## Pb4SnSe2Te3 in I4mm
HSEsol results
calculated minimum direct band gap: 0.429 eV